PBEsol predicts that the (11-20) surface of KSrSb (space group P63/mmc) (11.5 Å film) has an electron affinity of 2.60 eV.

HSE06 gives a (110) film of MgCu5 (about 10 Å thick ({311} on the underlying cubic axes), with Pd for the outermost Cu) a work function of 4.51 eV.

r2SCAN gives Nb3Hg2 (space group I4/mmm) an elastic Debye temperature of 243.2 K.

HSE06 predicts that a (100)-oriented surface of Cd3Mg2S3Se2 (space group Imm2) (slab thickness = 6.2 Å) has a computed band gap of 2.65 eV.

r2SCAN predicts that Pt5Al (space group P4/mmm) has a lattice constant a of 2.795 Å, a lattice constant c of 11.47 Å, a density of 18.58 g/cm³, a mean distance to the nearest neighbour of 2.690 Å and a shortest distance between two atoms of 2.596 Å.

HSE06 predicts that a neutral gallium-on-aluminum antisite defect (site 2 of 2) in Al2GaInSb4 (space group Amm2) (32-atom supercell) has a computed widest gap near the Fermi level of 1.053 eV and a computed gap between filled and empty levels of 1.053 eV.

PET-MAD-S 1.6 (machine-learned potential) gives InGaGe2Te6 (space group P312) (remark: doubtful: it includes the strain energy of another functional's geometry) an energy of formation of -0.22 eV per atom.

r2SCAN predicts that a (11-20)-oriented surface of Al2NP (space group R3m) (slab thickness = 8.7 Å) has a surface energy of 0.52 J/m².

r²SCAN+rVV10 predicts that a (010)-oriented surface of Al2Ti (space group Pmmn) (slab thickness = 9.4 Å) has a computed band gap of 0.00 eV.

r²SCAN+D3(BJ) predicts that a neutral phosphorus vacancy (next to 4 Al) in Al2GaP3 (space group P3m1) (24-atom supercell) (remark: doubtful: the moment doesn't fit the electron count, so bands are partly filled on this k-mesh) has a net spin moment of the cell of 0.817 μB and a largest spin moment on one atom of 0.059 μB.

SevenNet-0 (machine-learned potential) gives a (110)-oriented surface of In3Sc2 (space group P4/m) (slab thickness = 10.0 Å) a surface energy of 1.07 J/m².

r2SCAN gives gold on the copper site in Al5Cu (space group P-3m1) (1 of 4 replaced) a density of states within about 0.4 eV of the Fermi level of 0.376 states/eV per atom.